{"compound": "CdGa2GeN4", "space_group": "I-42m, no. 121", "method": "GGA-PBEsol", "mean electron mass [electron masses]": 0.14}
{"compound": "Sr2BaCa3N2Sb2", "space_group": "Fmmm", "method": "r²SCAN+D3(BJ)-ATM", "mean electron mass [electron masses]": 0.16}
{"compound": "K2PdTe2", "space_group": "Cmc2_1, no. 36", "method": "r²SCAN", "mean electron mass [electron masses]": 0.52}
{"compound": "Al3GaS2SeTe", "space_group": "Pm, no. 6", "method": "GGA-PBEsol", "mean electron mass [electron masses]": 0.57}